DFT results

When the (113) surface of tetragonal ZnPtO2 [P-4m2] is calculated with r²SCAN, the work function is 5.1 eV.
When the (10-12) surface of DyGaAl [P63/mmc] is calculated with r²SCAN, the work function is 3.8 eV.
When the (2-1-11) surface of trigonal OsGaAl [P3_112] is calculated with r²SCAN, the work function is 4.7 eV.
When the (01-12) surface of 1T-LiTiS2 is calculated with r²SCAN, the work function is 4.0 eV.
We ran r²SCAN on the (221) surface of L12 ZrAl3 [Pm-3m] and found that its work function is 4.2 eV. Measurements on ZrAl3 (phase not stated) find a work function of 3.31 eV (1400 K, approximate).
We ran r²SCAN on the (11-22) surface of hexagonal Ta5N6 [P6_3/mcm] and found that its work function is 4.1 eV.
When the (101) surface of monoclinic Y2CS [C2/m] is calculated with r²SCAN, the work function is 3.2 eV.
When the (111) surface of tetragonal Mg2NiBeGe2 [P-4m2] (no spin) is calculated with r²SCAN, the work function is 4.3 eV.
When the (112) surface of tetragonal FeCoNi2 [P4_2/mmc] is calculated with r²SCAN, the work function is 4.9 eV.
We ran GGA-PBEsol on the (10-10) surface of HfN [P63/mmc] and found that its work function is 3.1 eV. When HfN (Fm-3m) is measured, the work function is 3.7 eV.
When the (010) surface of monoclinic Cu4AlSi [P2_1/m] is calculated with r²SCAN, the work function is 4.7 eV.
We ran r²SCAN on the (10-10) surface of ThNb3O6 [P6322] and found that its work function is 3.1 eV.